Computed values

Formula	Symmetry	System	Theory	Result
orthorhombic RbLuZnSe3	Cmcm, No. 63	-	HSE06 hybrid DFT	calculated least direct gap 3.13 eV; calculated band gap with spin-orbit coupling 3.01 eV
orthorhombic Lu3CoC4	Immm, No. 71	(110) slab	r2SCAN meta-GGA	surface energy 1.66 J/m2
AlVO3	R-3	-	r2SCAN+U	volume 9.3 Å³/atom
monoclinic Cu2Al2Se3S	C2, No. 5	gap: own, wavelength: 589, thickness: 500	r2SCAN with independent particles and B3LYP's gap, at long wavelengths	long-wave refractive index by independent particles 2.40; long-wave birefringence by independent particles 0.033
tetragonal PrMnO4	I41/amd, No. 141	-	r2SCAN+rVV10	electron effective mass 5.79 m_e
Zr2AlN	P63/mmc	(10-10) surface	the study of adsorption in HSE06+D4 (starting from r2SCAN's structures)	adsorption energy of H by HSE06+D4 -1.04 eV
tetragonal Ru2Be2Ga	P4/mbm, No. 127	-	r2SCAN meta-GGA	formation energy -0.45 eV/atom
Cu2InAlSe2S2	P1	-	HSE06 hybrid DFT	calculated least direct gap 1.73 eV; calculated band gap with spin-orbit coupling 1.72 eV
orthorhombic Ti2SnO5	Pmmn, No. 59	-	G0W0 with spin-orbit coupling	calculated band gap 3.18 eV
monoclinic CaZn31O16S16	C2, No. 5	-	r2SCANh	volume 15.3 Å³/atom
orthorhombic K2ZnSiO4	Pca21, No. 29	-	HSE06 hybrid DFT	magnetic moment 0.00 μB/atom
cubic Ag3TaSe4	P-43m, No. 215	-	r2SCAN meta-GGA	volume 30.2 Å³/atom